{"formula": "BaSn3O4", "sg": "P-62c", "xc": "DFT (r2SCAN)", "ion-clamped dielectric constant (r²SCAN)": 5.65}
{"formula": "Cu₂SiSeS₂", "sg": "Imm2", "xc": "DFT (r2SCAN)", "ion-clamped dielectric constant (r²SCAN)": 8.68}
{"formula": "Al₂SiTe", "sg": "I4̄2d", "xc": "DFT (r2SCAN)", "ion-clamped dielectric constant (r²SCAN)": 9.69}
{"formula": "La₂W₂O₉", "sg": "P1̄", "xc": "DFT (r2SCAN)", "ion-clamped dielectric constant (r²SCAN)": 4.54}
{"formula": "Ca₂BiO₂(AsO₄)", "sg": "Cmc2₁", "xc": "DFT (r2SCAN)", "ion-clamped dielectric constant (r²SCAN)": 3.55}
{"formula": "Hf₂Se₃S₃", "sg": "Pm", "xc": "DFT (r2SCAN)", "ion-clamped dielectric constant (r²SCAN)": 7.69}
{"formula": "InO", "sg": "I4/mmm", "xc": "DFT (r2SCAN)", "ion-clamped dielectric constant (r²SCAN)": 5.25}
{"formula": "PbMg(CO3)2", "sg": "R-3", "xc": "DFT (r2SCAN)", "ion-clamped dielectric constant (r²SCAN)": 3.30}
{"formula": "K₂CdO₂", "sg": "Pbcn", "xc": "DFT (r2SCAN)", "ion-clamped dielectric constant (r²SCAN)": 3.34}
{"formula": "X2-Sc₂SiO₅", "xc": "DFT (r2SCAN)", "ion-clamped dielectric constant (r²SCAN)": 3.62}
{"formula": "HfH₂Te", "sg": "R3̄m", "xc": "DFT (r2SCAN)", "ion-clamped dielectric constant (r²SCAN)": 15.47}
{"formula": "cubic LaAlO3", "sg": "Pm-3m", "xc": "DFT (r2SCAN)", "ion-clamped dielectric constant (r²SCAN)": 4.45, "lab value": "LaAlO3 (phase not stated): electronic permittivity = 4"}
{"formula": "orthorhombic perovskite PrInO₃", "xc": "DFT (r2SCAN)", "ion-clamped dielectric constant (r²SCAN)": 4.43}
{"formula": "Ga3AlP4", "sg": "I-42m", "xc": "DFT (r2SCAN)", "ion-clamped dielectric constant (r²SCAN)": 8.79}
{"formula": "Lu₂(CN₂)₃", "sg": "R32", "xc": "DFT (r2SCAN)", "ion-clamped dielectric constant (r²SCAN)": 3.68}
{"formula": "AgCd2AlO4", "sg": "I-42m", "xc": "DFT (r2SCAN)", "ion-clamped dielectric constant (r²SCAN)": 4.70}